First-principles data

crystal, system, functional, "average dynamical charge of Sn, Born (transverse) [e]", "average dynamical charge of Zr, Born (transverse) [e]", "average dynamical charge of O, Born (transverse) [e]"
"monoclinic ZrO2, space group P21/c, with Sn substituted on 3.12% of the cation sublattice", "unstressed, disorder represented by a single Zr31SnO64 quasirandom cell", r²SCAN+rVV10, 4.61, 5.30, -2.64